DFT results

PBEsol+D3(BJ)+U predicts that EuZn2SiGe [Cmcm, No. 63] (remark: doubtful: it includes the strain energy of another functional's geometry) has an energy of mixing from EuZn2Si2 and EuZn2Ge2 in the I4/mmm structure of 2.788 meV/atom.